First-principles data

compound; symmetry; case; theory; remark; result
NbTiSrBaO6; Pmmm; -; DFT-PBEsol; -; "DOS within ~0.4 eV of EF 0.212 states/eV per atom; isotropic shear modulus μ (Hill approximation) 103.9 GPa; polycrystalline Young's modulus (Hill) 262.0 GPa; mixing energy relative to Sr2TiNbO6 and Ba2TiNbO6 in the P4/mmm structure 1.892 meV/atom; Hill-averaged Poisson ratio 0.261; longitudinal sound velocity vl (polycrystalline) 7.298 km s⁻¹"
Ti2SiGe; Cmmm; (010) facet, 8.6-Å-thick slab; revPBE; doubtful: it includes the strain energy of another functional's geometry; E_surf 0.85 J m-2
AlIn2As2Sb; Imm2; As_Sb^{0} defect, cell size N_atoms = 30; DFT-PBE; -; theoretical E_LUMO − E_HOMO 0.000 eV
SiSn; Ama2; Al_Si defect (3-fold site), 1 in every 16 substituted; PET-MAD-S 1.6 (machine-learned potential); -; energy of substitution -0.45 eV